Simulation summary

| Compound | System | Method | Remark | Smallest bond length d(O–Hf) [angstrom] | d_max(O–Hf) [angstrom] | Bond length from surface O to adsorbate O [angstrom] |
|---|---|---|---|---|---|---|
| fluorinated monoclinic HfO2(-111), with 18.3 F per nm² | surface O atom (bonded to 3 Hf, and to O of the adsorbate; 3.1 Å below the adsorbate-free surface's top heavy atom) beside adsorbed atomic O, coverage 0.76 per nm² | r2SCAN+rVV10 | the surface is metastable, as it has a lower form; a bond of the surface opens | 2.18 | 2.31 | 1.49 |